elemental silicon, v_Si–Ga_Si complex, charge -1, spin 1, about C3v symmetry, nucleus: Ga with 3 Si at 2.39 Å, part of the defect, 3.73 Å from the atom with the most spin / PBEsol on HSE06 geometries / ∫(ρ↑ − ρ↓) dV over the atom's Voronoi cell 0.007 electrons
IGZO (space group R3m), Bi_In / HSE06 (remark: a further charge may be stable) / most positive stable charge state 2 e / lowest thermodynamically stable charge state 0.00 e
H-passivated 4H-SiC(0001) with one H per top-layer Si atom, band of the symmetric Si-C stretch of CH3 bonded to Si (one mode per cell) at the reacting site after the step Si-H* + SiMe3(NMe2) → Si-SiMe3* + HNMe2, cell covering 1.0 square nanometres / rev-vdW-DF2 (remark: the product may have lower forms) / harmonic normal-mode frequency 621 cm-1
amorphous InGaZnO_x (In/Ga/Zn molar ratio 10/1/1), In atom (neighbours O at 2.07, 2.22, 2.26, 2.29 and 2.30 Å; H at 1.81 Å; nearest metal In at 3.14 Å; 1.81 Å from the defect) at an O vacancy holding two H (charge 0; as two H on metals; the missing O was bonded to 4 In; nearest metals In at 2.1 Å, In at 2.2 Å, In at 2.3 Å, In at 2.3 Å and In at 3.4 Å) / r2SCAN (remark: such values missed their lab check, which had only other elements; a learned potential made the glass) / ¹¹⁵In NQCC (C_Q) -311 MHz / electric-field-gradient (EFG) asymmetry η 0.59
Hf-doped SrTiO3 perovskite (1 Hf replacing Ti per 4 f.u.), monodomain P1 phase in a (001) film, misfit strain um = +2%, pseudocubic axes a ≤ b, constant-strain conditions, T = 0 K / LDA (remark: the same calculation in r2SCAN+rVV10 missed its lab check; for one orientation of the dopants; seems to include a switch that may be irreversible; the cell is polar, so this may be a frozen ferroelectric's response; omits the quantum motion that keeps real SrTiO3 non-polar) / through-thickness large-signal dielectric constant κ for a ±1 MV/cm field swing 143 / out-of-plane induced polarization at 1 MV/cm (stiffer sense) 6.03 μC/cm² / stored energy density U (E = 1 MV/cm, out of plane, stiffer polarity) 2.72 J/cm³
Be-substituted wurtzite ZnO (16.7% cation-site substitution), zero stress, single Zn40Be8O48 SQS, monodomain state / HSE06 (remark: the same calculation in r2SCAN+rVV10 missed its lab check) / piezoelectric coefficient d33 7.6 pm/V / piezoelectric coefficient d31 -3.8 pm/V / piezoelectric coefficient d15 -7.5 pm/V / thin-film piezoelectric coefficient d33,f along c, substrate-clamped 4.27 pm/V
m-hafnium dioxide, Au_Hf, overall spin moment 1 μB when the defect charge is +2, 0 μB when it is +1 / HSE06 (remark: such values missed their lab check) / effective harmonic phonon energy of the q = +2 potential energy curve in the +2/+1 configuration coordinate diagram 27 meV / ΔE_rel at q = +1, initial geometry q = +2 1.18 eV / Huang–Rhys factor for lattice relaxation after the charge-state change +2 → +1, evaluated in charge state +1 34 / effective harmonic phonon energy of the q = +1 potential energy curve in the +2/+1 configuration coordinate diagram 30 meV / emission bandwidth at 0 K for electron capture by a center of charge +2 0.53 eV
amorphous InGaZnO_x (In/Ga/Zn molar ratio 5/1/6), In atom (neighbours O at 2.05, 2.13, 2.18, 2.20 and 2.27 Å; H at 2.09 Å; nearest metal Zn at 3.02 Å; 2.09 Å from the defect) at interstitial H (charge 0; as H on metal; nearest metals Zn at 1.8 Å, Zn at 1.9 Å, In at 2.1 Å, Zn at 2.1 Å and In at 3.2 Å) / r2SCAN (remark: a learned potential made the glass; the structure isn't a minimum in HSE06; this form is never the stable one in HSE06) / s contribution to the local spin moment in the PAW sphere -0.003 electrons / p-orbital spin population in the atom's PAW sphere -0.001 electrons / spin-up minus spin-down d occupation in the atom's PAW sphere 0.010 electrons
scandium trialuminide (space group Pm-3m), Cr_Al / r2SCAN + defect scattering theory (remark: not checked against measurements; the functionals differ widely) / residual resistivity per atomic percent in the dilute limit 12.0 μΩ cm per at.%
SiH2F2* dissociation to SiHF2* and H* on Mo/Si-terminated t-MoSi2(110) / optB88-vdW//rev-vdW-DF2 (remark: the same calculation in rev-vdW-DF2 missed its lab check; it probably has a faster way to split) / transition-state energy relative to the adsorbed reactant 0.05 eV / ETS relative to the gas-phase reactant -1.08 eV
V_O–N complex near the a-SiO2/a-InGaZnO4 interface, 0.8 angstroms inside the InGaZnO4 (amorphous) from interface 1 / r2SCAN (remark: one site in one model; the glass itself may hold the carrier; includes a wider rearrangement of the stack; the same calculation in HSE06 missed its lab check) / (+3/0) charge transition level above the a-InGaZnO4 VBM 1.10 eV
gas-phase electron-impact dissociative ionization e + NO3 → NO2⁺ + O + 2e, parent molecule: the neutral radical of the nitrato ligand / B2GP-PLYP-D3(BJ)//ωB97X-D3(BJ) (remark: not checked against measurements) / thermochemical threshold Eth(0 K) 11.40 eV
V_O–H complex near the a-HfO2/a-Al2O3 interface, 0.1 angstroms inside the Al2O3 (amorphous) from interface 1 / TASK (remark: one site in one model; shallow levels aren't counted; the passivant doesn't stay bonded at the defect; its depth differs with its charge) / equilibrium trap charge state with EF at Ev of a-HfO2 3 e / q(EF = E_CBM), a-HfO2 -1 e
gas-phase reaction In(SH)3 → In(SH)2 + SH / a collision-limit estimate on ωB97M(2)//PBE0-D3(BJ) (remark: not checked against measurements) / log10 of the upper limit to the high-pressure-limit rate constant (s⁻¹) at 200 °C -15.5 / log10 of the upper limit to the high-pressure-limit rate constant (s⁻¹) at 300 °C -9.6 / log10 of the upper limit to the high-pressure-limit rate constant (s⁻¹) at 400 °C -5.5
gas-phase reaction Rh(OAc)3 + H2 → RhH(OAc)2 + AcOH / ωB97M(2)//PBE0-D3(BJ) (remark: not checked against measurements) / ΔrH(298 K) 30.8 kJ/mol
gas-phase reaction Hf(MeCp)2Me(OMe) + H2O → Hf(MeCp)2Me(OH) + MeOH / ωB97M(2)//PBE0-D3(BJ) (remark: not checked against measurements) / ΔrH(298 K) 10.7 kJ/mol
Mo(CO)5* → Mo(CO)4* + CO* on Mo(110) / optB88-vdW//rev-vdW-DF2 (remark: this method puts whole depositions too far uphill) / ΔrE for separately adsorbed species -0.50 eV
reaction Ti(NH2)(Cp)* + H* → Ti(NH2)* + CpH* on N/Ti-terminated TiN(100) / harmonic transition-state theory on r2SCAN+rVV10//rev-vdW-DF2 (remark: the same calculation in rev-vdW-DF2 missed its lab check on barriers; only an estimate, as no saddle converged) / 300 °C reverse rate constant per site at unit coverages, log10(k/s⁻¹) 12.0
am-Cu50Zr50, non-spin-polarized / r2SCAN (remark: not checked against measurements; a learned potential made the glass; rough, from one cell) / bulk modulus 120 GPa
A15 IrMo3 / r2SCAN + spin-orbit coupling (remark: not checked against measurements; the lattice has imaginary phonons at 295 K in one or more functionals) / G/A (ballistic) across (001) 0.609 ×10¹⁵ S/m² / G/A (ballistic) across (110) 0.679 ×10¹⁵ S/m² / G/A (ballistic) across (111) 0.720 ×10¹⁵ S/m² / mean ballistic G/A, averaged over all planes 0.678 ×10¹⁵ S/m²
m-phase Hf0.5Zr0.5O2 (P21/c), uncompensated V_O site fraction 4.69%, zero pressure, one Hf16Zr16O61 SQS / LDA (remark: not checked against measurements) / smallest pseudocubic lattice constant 5.052 Å / bpc (apc ≤ bpc ≤ cpc) 5.171 Å / longest pseudocubic axis 5.181 Å
Ir(111), with a quarter layer of O in fcc hollows (2×2), surface Ir atom (bonded to 9 Ir, and to N of the adsorbate; 1.2 Å below the adsorbate-free surface's top heavy atom) beside intact adsorbed NH3, coverage 0.98 per nm² / r2SCAN on r2SCAN+rVV10 geometries / Bader effective charge of iridium in the ground state 0.12 e / QTAIM charge of Ir in the presence of the core hole, including the hole's charge -0.04 e
glassy AlN, one Ne atom, saddle point at one simulation cell's bottleneck, ring of 4 Al + 4 N, centred 1.24 Å from the closest atom of the pristine glass, closest contact Ne···Al 1.94 Å / r2SCAN+rVV10 (remark: a learned potential made the glass; bonds of the glass change) / harmonic wavenumber ν̃ of the highest-frequency guest mode in a rigid glass matrix 480 cm-1 / 2nd highest harmonic eigenfrequency of the guest with the glass immobilised 340 cm-1
gas-phase reaction CoCl(CO)4 → CoCl(CO)3 + CO / a collision-limit estimate on r2SCAN-D4//PBE0-D3(BJ) (remark: not checked against measurements; a ground state's spin is unsure) / log10 of the upper limit to the high-pressure-limit rate constant (s⁻¹) at 200 °C 11.8 / log10 of the upper limit to the high-pressure-limit rate constant (s⁻¹) at 300 °C 13.0